Compound & Space group & Case & Functional & Calculated bandgap energy [eV] \\
\hline
Sb$_2$Se$_2$Te & R$\bar{3}$m & -2% uniaxial deformation along [0001] & r2SCANh & 0.57 \\
LuOH & R$\bar{3}$m & - & AM05 & 2.60 \\